Computed values

We ran LAK ΔSCF on r²SCAN geometries on a Ga atom (with a share of the trapped electrons; neighbours O at 1.94, 2.01 and 2.07 Å; nearest metal Zn at 2.46 Å; 1.85 Å from the defect) at an O vacancy holding one H (charge -1; as H on metal; the missing O was bonded to 1 In, 1 Ga and 1 Zn; nearest metals Zn at 1.7 Å, Ga at 1.9 Å, In at 2.6 Å, Ga at 3.0 Å and Ga at 3.4 Å) in a-InGaZnO (In:Ga:Zn = 1:2:1) (remark: not checked against measurements; a learned potential made the glass; it may ionize in a larger cell; metals trap two of the electrons, and in HSE06 such forms are almost never as stable as charge +1; without the cell's charged background, about 0.2 eV higher per unit of positive charge) and found that its Ga 2p chemical shift in binding energy, referenced to the average of all Ga sites in the defect-free film is -0.70 eV.

We ran r²SCAN ΔSCF on a Ga atom (with a share of the trapped electrons; neighbours O at 1.91, 2.01, 2.09 and 2.29 Å; nearest metal Ga at 2.92 Å; 1.55 Å from the defect) at an O vacancy (charge 0; the missing O was bonded to 2 In and 2 Ga; nearest metals Ga at 1.6 Å, In at 2.1 Å, Ga at 2.2 Å, In at 2.4 Å and Ga at 3.4 Å) in non-crystalline In-Ga oxide of metal composition In:Ga = 2:1 (remark: not checked against measurements; a learned potential made the glass; the structure isn't a minimum in HSE06) and found that its Ga 2p chemical shift in binding energy, referenced to the average of all Ga sites in the defect-free film is -0.50 eV.

When a Ga atom (neighbours O at 1.87, 1.91, 1.92 and 1.99 Å; H at 1.80 Å; nearest metal Zn at 2.84 Å; 1.8 Å from the defect) at interstitial H (charge -1; as H on metal; nearest metals Ga at 1.8 Å, In at 1.9 Å, Ga at 2.6 Å, In at 2.8 Å and Zn at 3.5 Å) in a-InGaZnO4 obtained at a quenching rate of 3 K ps⁻¹ is calculated with HSE06 ΔSCF on r²SCAN geometries (remark: not checked against measurements; a learned potential made the glass; usually not the lowest form at this charge; includes a lasting rearrangement of the glass; without the cell's charged background, about 0.2 eV higher per unit of positive charge), the Ga 2p chemical shift in binding energy, referenced to the average of all Ga sites in the defect-free film is -0.17 eV.

When an added Ga atom (bonded to 3 Ga at 2.37 to 2.38 Å and 1 Al at 2.39 Å; 5.0 Å into the Al0.25Ga0.75As from the interface) at Ga on As's site (charge -2; 5.0 Å into the Al0.25Ga0.75As from the interface) in a stack of commensurately strained Al0.25Ga0.75As on (001) GaAs is calculated with r²SCAN ΔSCF on HSE06 geometries (remark: atoms' shifts narrowly missed their lab check; one small model of the interface; the alloy is an ordered stand-in; includes this model's interface dipole), the EB(Ga 2p) − ⟨EB⟩(Ga 2p inside defect-free GaAs) is -2.49 eV.

We ran r²SCAN ΔSCF on a Ga atom (with a share of the trapped electrons; neighbours O at 1.89, 1.91 and 1.93 Å; nearest metal Ga at 2.58 Å; 1.56 Å from the defect) at an O vacancy holding one H (charge -1; as H on metal; the missing O was bonded to 1 In and 2 Ga; nearest metals Ga at 1.6 Å, Ga at 1.6 Å, In at 2.3 Å, In at 3.4 Å and Ga at 3.6 Å) in non-crystalline In-Ga oxide of metal composition In:Ga = 1:1 (remark: not checked against measurements; a learned potential made the glass; metals trap two of the electrons, and in HSE06 such forms are almost never as stable as charge +1; without the cell's charged background, about 0.2 eV higher per unit of positive charge) and found that its Ga 2p chemical shift in binding energy, referenced to the average of all Ga sites in the defect-free film is -0.26 eV.

When a Ga atom (neighbours O at 1.83, 1.85, 1.96 and 1.99 Å; nearest metal Zn at 2.68 Å; 2.74 Å from the defect) at an O vacancy (charge +2; the missing O was bonded to 3 Ga; nearest metals Ga at 2.7 Å, Ga at 2.7 Å, Ga at 3.3 Å, Zn at 3.3 Å and Ga at 3.3 Å) in non-crystalline Ga-Zn oxide of metal composition Ga:Zn = 2:1 is calculated with r²SCAN ΔSCF (remark: not checked against measurements; a learned potential made the glass; without the cell's charged background, about 0.2 eV higher per unit of positive charge), the Ga 2p chemical shift in binding energy, referenced to the average of all Ga sites in the defect-free film is 0.49 eV.

When a Ga atom (neighbours O at 1.86, 1.88 and 1.92 Å; H at 1.54 Å; nearest metal Ga at 3.16 Å; 1.54 Å from the defect) at an O vacancy holding one H (charge -1; as H on metal; the missing O was bonded to 1 In and 2 Ga; nearest metals Ga at 1.7 Å, In at 1.9 Å, Ga at 2.1 Å, Ga at 3.1 Å and Ga at 3.6 Å) in non-crystalline In-Ga oxide of metal composition In:Ga = 1:5 is calculated with LAK ΔSCF on r²SCAN geometries (remark: not checked against measurements; a learned potential made the glass; metals trap two of the electrons, and in HSE06 such forms are almost never as stable as charge +1; without the cell's charged background, about 0.2 eV higher per unit of positive charge), the Ga 2p chemical shift in binding energy, referenced to the average of all Ga sites in the defect-free film is -0.26 eV.

When a Ga atom (with a share of the trapped electrons; neighbours O at 1.85, 1.87 and 1.97 Å; nearest metal Ga at 2.42 Å; 1.68 Å from the defect) at an O vacancy holding one H (charge -1; as H on metal; the missing O was bonded to 3 Ga; nearest metals Ga at 1.6 Å, Ga at 1.7 Å, Ga at 2.1 Å, Ga at 3.4 Å and Ga at 3.5 Å) in amorphous In-Ga-Zn oxide (In:Ga:Zn = 1:4:1) is calculated with HSE06 ΔSCF on r²SCAN geometries (remark: not checked against measurements; a learned potential made the glass; metals trap two of the electrons, and in HSE06 such forms are almost never as stable as charge +1; without the cell's charged background, about 0.2 eV higher per unit of positive charge), the Ga 2p chemical shift in binding energy, referenced to the average of all Ga sites in the defect-free film is -0.76 eV.